Computed values

compound; system; method; remark; minimum Bi–O interatomic distance in charge state +4 [Å]; displacement of Bi from the lattice site in charge state +4 [Å]; minimum Bi–O interatomic distance in charge state +2 [Å]; displacement of Bi from the lattice site in charge state +2 [Å]
ferroelectric lithium metatantalate; Bi substitutional on Li; HSE06 hybrid DFT; this charge state isn't settled; 2.04; 0.04; 2.23; 0.29